First-principles data

1. Cd5S4Te in I-4m2, lithium at the cadmium position (LiCd), site 4e at 0 0 0.41: r²SCAN+rVV10 with HSE06 band edges acceptor level (0/−1) above Ev 0.09 eV, acceptor level (0/−1) below Ec 1.29 eV
2. Ba13Sn8Si6As22 in I-42m, As on Si's site, site 4d at 0 0.5 0.25: DFT-HSE06 donor level (+1/0) above Ev 1.00 eV, donor level (+1/0) below Ec 0.17 eV, acceptor level (0/−1) above Ev 1.08 eV, acceptor level (0/−1) below Ec 0.10 eV
3. CaAl2Si2-type As2BaMg2, interstitial hydrogen (H_i): r²SCAN+rVV10 with HSE06 band edges transition level (+1/−1) above Ev 0.73 eV, transition level (+1/−1) below Ec 0.94 eV
4. magnesium silicon diphosphide in Pna21, antisite silicon on the phosphorus sublattice (SiP), site 4a at 0.1 0.15 0.4: r²SCAN with HSE06 band edges donor level (+1/0) above Ev 0.48 eV, donor level (+1/0) below Ec 2.07 eV, acceptor level (0/−1) above Ev 1.18 eV, acceptor level (0/−1) below Ec 1.36 eV
5. Nb2NiRuSn2 in I-42d, In on Sn's site: DFT-HSE06 acceptor level (0/−1) above Ev 0.00 eV, acceptor level (0/−1) below Ec 0.57 eV
6. Ba2GaTe5Y in Cmc21, antisite gallium on the yttrium sublattice (GaY): DD-RSH-CAM transition level (+2/0) above Ev 0.08 eV, transition level (+2/0) below Ec 1.27 eV
7. CuHg2InS4 in Pmn21, Cu vacancy: r²SCAN with HSE06 band edges acceptor level (0/−1) above Ev 0.03 eV, acceptor level (0/−1) below Ec 0.69 eV
8. collinsite (Ca2Mg(PO4)2·2H2O), magnesium self-interstitial (Mg_i): r²SCAN with HSE06 band edges (remark: further charges may be stable) transition level (+2/0) above Ev 4.07 eV, transition level (+2/0) below Ec 3.41 eV
9. gallium monophosphide, phosphorus vacancy defect (VP): DD-RSH-CAM (remark: further charges may be stable) triple acceptor level (−2/−3) above Ev 2.23 eV, triple acceptor level (−2/−3) below Ec 0.09 eV
10. As4GeNa8 in Fd-3m, interstitial hydrogen (H_i): DFT-HSE06 donor level (+1/0) above Ev 0.68 eV, donor level (+1/0) below Ec 0.02 eV
11. CdSe5Zn4 in I-4m2, antisite selenium on the cadmium sublattice (SeCd): r²SCAN with HSE06 band edges double donor level (+2/+1) above Ev 0.07 eV, double donor level (+2/+1) below Ec 2.04 eV, donor level (+1/0) above Ev 0.49 eV, donor level (+1/0) below Ec 1.62 eV, acceptor level (0/−1) above Ev 1.70 eV, acceptor level (0/−1) below Ec 0.41 eV
12. bixbyite diindium trioxide, fluorine–fluorine defect pair (F_i–F_i): DFT-HSE06 (remark: F_i–F_i(+1) can rearrange into a lower defect; F_i–F_i(0) can rearrange into a lower defect; F_i–F_i can rearrange into a lower defect) donor level (+1/0) above Ev 0.24 eV, donor level (+1/0) below Ec 2.36 eV
13. C20H44Li2N4 in P-1, H vacancy: DFT-HSE06 acceptor level (0/−1) above Ev 2.64 eV, acceptor level (0/−1) below Ec 1.70 eV
14. Sr2ScGaO5 in Ima2, Sr on Sc's site: DFT-HSE06 (remark: further charges may be stable) donor level (+1/0) above Ev 0.09 eV, donor level (+1/0) below Ec 4.41 eV, acceptor level (0/−1) above Ev 0.72 eV, acceptor level (0/−1) below Ec 3.78 eV
15. InSiP3 in Pnma, Ge on P's site, site 8d at 0.1 0.07 0.59: r²SCAN with HSE06 band edges acceptor level (0/−1) above Ev 0.02 eV, acceptor level (0/−1) below Ec 0.49 eV
16. K2O12P4Sr in I-4, antisite potassium on the strontium sublattice (KSr): DFT-HSE06 (remark: further charges may be stable) acceptor level (0/−1) above Ev 0.80 eV, acceptor level (0/−1) below Ec 6.85 eV
17. Ca5P8 in C2/m, P vacancy, site 4i at 0.45 0 0.34: DD-RSH-CAM donor level (+1/0) above Ev 1.95 eV, donor level (+1/0) below Ec 0.03 eV
18. trigonal yttrium oxide fluoride, interstitial ruthenium (Ru_i): r²SCAN with HSE06 band edges donor level (+1/0) above Ev 4.59 eV, donor level (+1/0) below Ec 2.05 eV, acceptor level (0/−1) above Ev 5.90 eV, acceptor level (0/−1) below Ec 0.75 eV, double acceptor level (−1/−2) above Ev 5.96 eV, double acceptor level (−1/−2) below Ec 0.68 eV
19. hafnium(IV) oxide in Pca21, silicon–silicon defect pair (SiHf–SiHf): DFT-r2SCAN donor level (+1/0) above Ev 0.41 eV, transition level (0/−2) above Ev 3.80 eV
20. alpha-trisilicon tetranitride in P31c, interstitial zinc (Zn_i): r²SCAN with HSE06 band edges (remark: further charges may be stable) double donor level (+2/+1) above Ev 2.73 eV, double donor level (+2/+1) below Ec 3.41 eV, donor level (+1/0) above Ev 3.47 eV, donor level (+1/0) below Ec 2.66 eV, transition level (0/−2) above Ev 5.51 eV, transition level (0/−2) below Ec 0.62 eV
21. barium zinc niobium oxide in P-3m1, titanium at the niobium position (TiNb): DFT-HSE06 transition level (+1/−1) above Ev 1.16 eV, transition level (+1/−1) below Ec 3.20 eV
22. CdC4N2H4Cl2 in C2/m, carbon vacancy defect (VC): DFT-HSE06 double donor level (+2/+1) above Ev 0.36 eV, double donor level (+2/+1) below Ec 3.48 eV, donor level (+1/0) above Ev 1.76 eV, donor level (+1/0) below Ec 2.09 eV, acceptor level (0/−1) above Ev 3.51 eV, acceptor level (0/−1) below Ec 0.34 eV
23. Ge3S2Se in P21/m, interstitial hydrogen (H_i): DD-RSH-CAM transition level (+1/−1) above Ev 0.49 eV, transition level (+1/−1) below Ec 0.36 eV
24. lanthanum oxytelluride in I4/mmm, antisite oxygen on the tellurium sublattice (OTe): DFT-HSE06 transition level (+2/0) above Ev 0.67 eV, transition level (+2/0) below Ec 2.11 eV, acceptor level (0/−1) above Ev 2.57 eV, acceptor level (0/−1) below Ec 0.21 eV